When a sheet of GeSbSe (C2/m) (2 layers) is calculated with LDA, the calculated smallest direct gap is 0.555 eV. We ran HSE06 on the (100) Mg$_2$BaAs$_2$ surface (I4/mmm, #139) (8.6 Å thick layer) and found that its calculated band gap is 0.97 eV.